Calculated properties

formula & symmetry & system & theory & computed band gap [eV] & observed \\
\hline
Pd3PtTe4 & P-3m1 & (10-10) surface, 7.2 Å film & r²SCAN & 0.00 & - \\
α-quartz silica & P3$_{1}$21 & (0001) slab, 7.3-Å-thick slab & PBE & 3.81 & bulk SiO2 (quartz, P3121): band gap 9.0 eV (approximate) \\
rhombohedral ordered TlCl$_{0.5}$Br$_{0.5}$ & R$\bar{3}$m & - & PBEsol & 1.86 & - \\
rhombohedral ordered Ga$_{0.125}$Al$_{0.875}$ & R$\bar{3}$m & - & TPSS & 0.00 & - \\
Pb3CSe & P3m1 & - & r²SCAN & 0.00 & - \\
trigonal InGaAlAs$_{3}$ & P3m1 & - & PBE & 0.24 & - \\
Sc3TaO7 & C2221 & - & PBE & 3.42 & - \\
ZrSnSe4 & P2/m & sheet, 1 layer & PW91 & 0.00 & - \\
rhombohedral SnSb$_{2}$Te$_{4}$ & R$\bar{3}$m & - & HSE06 & 0.47 & - \\
Y2HfO5 & Cmcm & (001) surface, 5.4 Å film & HSE06@PBE & 3.99 & - \\
orthorhombic GaTeCl & Pnnm & 2D sheet, layer count 2 & PBE0@PBE & 3.67 & - \\
wurtzite MgTe & P63mc & (10-10) surface, 7.9 Å film & PBE & 2.68 & bulk MgTe (β, wurtzite, P63mc): band gap 3.49 eV (direct) \\
rhombohedral HfSiC$_{2}$ & R3m & (11$\bar{2}$0) slab, 8.2-Å-thick slab & HSE06@PBE & 1.47 & - \\
wurtzite aluminum antimonide & - & (11$\bar{2}$0) slab, 8.7-Å-thick slab & HSE06@PBE & 1.86 & bulk AlSb (phase not stated): band gap 1.6 eV (indirect, approximate absorption edge, optical absorption) \\
tetragonal hafnium silicate (HfSiO$_{4}$) & I4$_{1}$/amd & - & HSE03 & 6.96 & HfSiO4 (amorphous): band gap 6.0 eV \\
Sc2Ge2S5 & P-3m1 & - & LDA & 0.87 & - \\